| formula | space group | theory | result |
|---|---|---|---|
| As4CaCe2Sr | P2/m | r2SCAN+rVV10 | average Bader volume of Sr 19.2 Å^3; average Bader volume of Ca 14.9 Å^3; average Bader volume of Ce 20.6 Å^3; average Bader volume of As 35.9 Å^3 |
| KO9U3 | Cmmm | r2SCAN+U shifted to the HSE06 gap | static refractive index n(0) 2.04; ion-clamped dielectric constant 4.18; refractive index at a wavelength of 589 nm 2.12; long-wavelength birefringence 0.059; 589 nm birefringence 0.068; ν_d 18 |
| Na2Y(CO3)2(OH) | C2/c | r2SCAN+rVV10 | mean atoms-in-molecules (AIM) charge on Na 0.90 e; mean atoms-in-molecules (AIM) charge on Y 2.29 e; mean atoms-in-molecules (AIM) charge on H 0.60 e; mean atoms-in-molecules (AIM) charge on C 2.34 e; mean atoms-in-molecules (AIM) charge on O -1.34 e |
| GaPSSe3 | P1 | r2SCAN+rVV10 | average volume per atom 24.9 Å³/atom |